Calculated properties

CdMn2Br6 [P-31m]
functional: rVV10
remark: doubtful
hole mass (harmonic mean over directions): 0.979 m_e

Na4Zn2TiSnS2Se6 [Cm, No. 8]
functional: GGA-PBEsol
remark: doubtful
hole mass (harmonic mean over directions): 1.009 m_e